Calculations on S on O's site next to Sr on Hf's site in monoclinic HfO2 [P21/c] (charge 0, on the O site with 3 Hf at 2.04 to 2.14 Å) with DFT (r2SCAN) yield a Bader charge of one O atom 2.4 Å from the defect center of -1.35 e, a Bader charge of one O atom 2.5 Å from the defect center of -1.28 e, a Bader charge of one O atom 2.7 Å from the defect center of -1.30 e, a Bader charge of one Hf atom 2.7 Å from the defect center of 2.60 e, a Bader charge of one O atom 2.8 Å from the defect center of -1.35 e and a Bader charge of one O atom 2.9 Å from the defect center of -1.22 e.
Calculations on a defect pair of an Al atom occupying a Si lattice site and an O-site vacancy in ZrSiO<sub>4</sub> [I4<sub>1</sub>/amd] (charge +1) with DFT (r2SCAN) yield a Bader charge of one O atom 5.3 Å from the defect center of -1.45 e and a Bader charge of one O atom 5.5 Å from the defect center of -1.50 e.
With DFT (r2SCAN), we obtain for a defect pair of a F atom occupying an O lattice site and a F atom occupying an O lattice site in cubic Sc<sub>2</sub>O<sub>3</sub> [Ia-3] (charge -2) (remark: leaves out electrons in basins with no nucleus) a Bader charge of one O atom 4.0 Å from the defect center of -1.39 e, a Bader charge of one O atom 4.2 Å from the defect center of -1.41 e, a Bader charge of one Sc atom 4.3 Å from the defect center of 1.91 e, a Bader charge of one Sc atom 4.7 Å from the defect center of 2.06 e and a Bader charge of one Sc atom 5.0 Å from the defect center of 1.91 e.
Calculations on an O atom (bonded to C, and to Si of the surface) of intact adsorbed HCOOH on bare Si0.5Ge0.5(100), with buckled dimers (p(2×2)) (coverage 0.82 per nm²) with r2SCAN on r2SCAN+rVV10 geometries (remark: one random arrangement of the alloy; less sure, as electrons probably drifted into a level that the hole pulls down) yield a Bader charge on core-ionised O, counting the hole's positive charge of -0.81 e and a screening electrons gained by the adsorbate with the core hole (Bader count, which overstates charge transfer) of 0.44.
Calculations on an O atom (bonded to Ru, and to Al of the surface) of intact adsorbed RuO4 on amorphous Al2O3 with 7.2 F per nm² (coverage 0.90 per nm²) with r2SCAN on r2SCAN+rVV10 geometries (remark: one small patch, and a learned potential made the glass; the surface is metastable, as it has a lower form) yield a net Bader charge of the oxygen atom in the ground state of -0.81 e.
With r2SCAN on r2SCAN+rVV10 geometries, we obtain for a surface O atom (bonded to 2 Zr, and to C of the adsorbate; level with the adsorbate-free surface's top heavy atom) beside intact adsorbed acetone on clean (-111) face of ZrO<sub>2</sub> in the monoclinic phase (coverage 0.75 per nm²) (remark: a bond of the surface opens) a net Bader charge of the oxygen atom in the ground state of -1.26 e and a Bader charge on core-ionised O, counting the hole's positive charge of -0.76 e.
Calculations on a defect pair of a Ge atom occupying an Y lattice site and a Ge atom occupying an Y lattice site in cubic Y<sub>2</sub>O<sub>3</sub> (charge 0, on the Y site with 6 O at 2.25 to 2.33 Å and the Y site with 6 O at 2.28 Å) with DFT (r2SCAN) yield a mean Bader charge on 2 O atoms at 1.6 Å from the defect centre of -1.38 e, a Bader charge of one O atom 2.5 Å from the defect center of -1.41 e, a Bader charge of one O atom 2.7 Å from the defect center of -1.39 e, a Bader charge of one Y atom 2.8 Å from the defect center of 2.20 e, a Bader charge of one O atom 3.0 Å from the defect center of -1.43 e and a Bader charge of one O atom 3.2 Å from the defect center of -1.43 e.
With DFT (r2SCAN), we obtain for an O atom (bonded to 1 Hf at 2.10 Å and 3 Mo at 2.11 to 2.29 Å; 2.2 Å from the defect's centre; 1.5 Å into the monoclinic HfO2(010) from the electrode's outer plane) at an O vacancy (1.7 Å into the monoclinic HfO2(010) from the electrode's outer plane) in a stack of monoclinic HfO2(010) between Mo(110) electrodes with 5.6 more O per nm² (remark: one small model of the interface) a ground-state net Bader charge on the oxygen atom of -1.28 e and a number of electrons gained by the core-ionized atom in bands within ~1 eV of E<sub>F</sub> of -0.01.